DFT-HSE06 gives interstitial Fe in wurtzite AlN (P63mc) (charge +2) a Fe–N distance to the 3 nearest N neighbors of 2.07 Å, a Fe–N bond-stretching force constant (3 nearest N neighbours) of 6.6 eV/Å², an iron–nitrogen separation for the 4th to 6th closest neighbouring nitrogen atoms of 2.15 Å, a radial spring constant between iron and the 4th to 6th closest nitrogen atoms of 3.2 eV/Å², a Fe–Al distance to the 3 nearest Al neighbors of 2.18 Å and a Fe–Al bond-stretching force constant (3 nearest Al neighbours) of 11.5 eV/Å². DFT-PBEsol predicts that a Fe interstitial (Fe_i) in β-silicon nitride (charge +1, 3 unpaired electrons) has a Fe–N distance to the 6 nearest N neighbors of 2.43 Å and a Fe–N bond-stretching force constant (6 nearest N neighbours) of -0.1 eV/Å². DFT-r2SCAN gives Fe on the B site (Fe_B) in cubic boron nitride (neutral, 5 unpaired electrons) a Fe–N distance to the 4 nearest N neighbors of 1.81 Å and a Fe–N bond-stretching force constant (4 nearest N neighbours) of 22.1 eV/Å².